First-principles data

Compound; Symmetry; Method; Unit-cell edge length a [angstrom]; Lattice constant c [angstrom]; D_calc [g/cc]; Average nearest-neighbor distance [angstrom]
La2ZnTiO6; R-3; DFT (r2SCAN); 5.623; 13.46; 6.585; 2.054